Computed values

According to r²SCAN, anticotunnite Li2O (+1% uniaxial strain along [010]) has a strain-induced change in total energy of 0.378 meV/atom and a longitudinal stress in uniaxial tension (+) or compression (−) of 1.583 GPa. According to LDA, rock-salt MgSe (Fm-3m) (-1% uniaxial strain along [111]) has a strain-induced change in total energy of 0.676 meV/atom and a longitudinal stress in uniaxial tension (+) or compression (−) of -1.077 GPa. At the r2SCAN+D3(BJ) level, ordered In0.75Ga0.25Se (R3m) (+1.6% uniaxial strain along [11-20], other dimensions held) shows a strain-induced change in total energy of 1.659 meV/atom and a longitudinal stress in uniaxial tension (+) or compression (−) of 1.158 GPa. According to LDA, CuAg2C3N3S3 (Cm) (+3.6% biaxial strain in the (001) plane, other dimensions held) has a strain-induced change in total energy of 10.58 meV/atom and a mean biaxial stress (tension positive) of 2.293 GPa. According to r2SCAN+D3(BJ), AlBiSe (aluminum bismuth selenide) (P2_1/m) (+2.4% uniaxial strain along [010], other dimensions held) has a strain-induced change in total energy of 3.860 meV/atom and a longitudinal stress in uniaxial tension (+) or compression (−) of 1.682 GPa. At the LDA level, cubic Mg2Si (+4.5% shear strain between [001] and [110]) shows a strain-induced change in total energy of 6.336 meV/atom and a τ of 2.120 GPa. According to MACE-MPA-0 (machine-learned potential), Cu2CdGeSe3Te (Cm) (-1% uniaxial strain along [010]) has a strain-induced change in total energy of 0.387 meV/atom and a longitudinal stress in uniaxial tension (+) or compression (−) of -0.487 GPa. According to LDA, Pb5SSe3Te (I4mm) (-2.25% uniaxial strain along [001]) has a strain-induced change in total energy of 6.175 meV/atom and a longitudinal stress in uniaxial tension (+) or compression (−) of -3.391 GPa. At the LDA level, Ba3PtO4 (barium platinum oxide) (I4/mmm) (-1% biaxial strain in the (001) plane) shows a strain-induced change in total energy of 3.951 meV/atom and a mean biaxial stress (tension positive) of -3.724 GPa. At the r²SCAN level, Mg3BN3 (P4/mmm) (+3% biaxial strain in the (001) plane) shows a strain-induced change in total energy of 15.78 meV/atom and a mean biaxial stress (tension positive) of 7.401 GPa. At the PET-OMat-S (machine-learned potential) level, zinc-blende BeS (-1.5% biaxial strain in the (111) plane, other dimensions held) shows a strain-induced change in total energy of 5.007 meV/atom and a mean biaxial stress (tension positive) of -3.816 GPa. According to EAM (force field), γ-TiAl (+2.4% shear strain between [001] and [110]) has a strain-induced change in total energy of 2.775 meV/atom and a τ of 2.215 GPa. At the rigid-ion Morse (force field) level, ZrGeO4 (I41/a) (+3% biaxial strain in the (001) plane) shows a strain-induced change in total energy of 32.45 meV/atom and a mean biaxial stress (tension positive) of 15.34 GPa. According to PBEsol, YScIn2N4 (P4mm) (+2% biaxial strain in the (001) plane, other dimensions held) has a strain-induced change in total energy of 11.79 meV/atom and a mean biaxial stress (tension positive) of 7.012 GPa. According to r2SCAN+D3(BJ)-ATM, zinc-blende ZnS (F-43m) (+2.25% shear strain between [110] and [001]) has a strain-induced change in total energy of 1.541 meV/atom and a τ of 1.135 GPa. At the HISS level, SrCaY2Au4Zn4 (C2/m) (-2.4% biaxial strain in the (001) plane) shows a strain-induced change in total energy of 8.066 meV/atom and a mean biaxial stress (tension positive) of -2.227 GPa. At the PET-OMat-S (machine-learned potential) level, KLa2NbO6 (potassium lanthanum niobium oxide) (C2/m) (+3% biaxial strain in the (010) plane) shows a strain-induced change in total energy of 14.01 meV/atom and a mean biaxial stress (tension positive) of 4.154 GPa. According to r²SCAN, CdAl2SeTe3 (P1) (+1.5% uniaxial strain along [010]) has a strain-induced change in total energy of 0.675 meV/atom and a longitudinal stress in uniaxial tension (+) or compression (−) of 0.464 GPa. At the PBEsol level, K2NiF4-type Ba2ZrO4 (+4.5% shear strain between [110] and [001]) shows a strain-induced change in total energy of 4.685 meV/atom and a τ of 2.024 GPa. At the r²SCAN level, 2H delafossite CuAlO2 (-0.8% biaxial strain in the (10-10) plane) shows a strain-induced change in total energy of 2.034 meV/atom and a mean biaxial stress (tension positive) of -4.177 GPa. According to SevenNet-l3i5 (machine-learned potential), white tin (Sn) (+1.5% uniaxial strain along [100]) has a strain-induced change in total energy of 0.952 meV/atom and a longitudinal stress in uniaxial tension (+) or compression (−) of 0.707 GPa. At the PET-OMat-S (machine-learned potential) level, LuCuSi (P63mc) (+2% biaxial strain in the (0001) plane) shows a strain-induced change in total energy of 6.028 meV/atom and a mean biaxial stress (tension positive) of 3.108 GPa. At the modified Tersoff (force field) level, BC8 Si (+3% uniaxial strain along [001], other dimensions held) shows a strain-induced change in total energy of 5.830 meV/atom and a longitudinal stress in uniaxial tension (+) or compression (−) of 3.405 GPa. According to HSE06, ε1-Cu3Ge (Pmmn) (+1.5% biaxial strain in the (001) plane) (remark: doubtful) has a strain-induced change in total energy of 3.225 meV/atom. According to r2SCAN+D3(BJ), ZrTiTe4 (P2/m) (-1% uniaxial strain along [001]) has a strain-induced change in total energy of 0.689 meV/atom and a longitudinal stress in uniaxial tension (+) or compression (−) of -0.782 GPa. According to PBEsol, AlSb (F-43m) (+1.6% biaxial strain in the (110) plane) has a strain-induced change in total energy of 4.931 meV/atom and a mean biaxial stress (tension positive) of 1.690 GPa. According to r²SCAN, β-Cu2HgI4 (-1.5% uniaxial strain along [001]) has a strain-induced change in total energy of 0.364 meV/atom and a longitudinal stress in uniaxial tension (+) or compression (−) of -0.229 GPa. At the SG4 level, Cd2Ge2AsP3 (C2) (+2% uniaxial strain along [100]) shows a strain-induced change in total energy of 1.997 meV/atom and a longitudinal stress in uniaxial tension (+) or compression (−) of 1.465 GPa. According to PET-OMat-S (machine-learned potential), Ti4Co3Cu (Pmmm) (+4.5% shear strain between [100] and [010]) has a strain-induced change in total energy of 5.291 meV/atom and a τ of 2.799 GPa. According to PET-OMAD-S (machine-learned potential), ordered Ga0.25Al0.75N (Cm) (-1.5% biaxial strain in the (001) plane, other dimensions held) has a strain-induced change in total energy of 6.985 meV/atom and a mean biaxial stress (tension positive) of -7.204 GPa. At the r2SCAN+rVV10 level, B2NAs (P-4m2) (-0.8% uniaxial strain along [001]) shows a strain-induced change in total energy of 0.840 meV/atom and a longitudinal stress in uniaxial tension (+) or compression (−) of -3.349 GPa. According to MACE-MPA-0 (machine-learned potential), L12-ordered Fe3Pt (+2.4% biaxial strain in the (110) plane, other dimensions held) has a strain-induced change in total energy of 17.36 meV/atom and a mean biaxial stress (tension positive) of 8.579 GPa.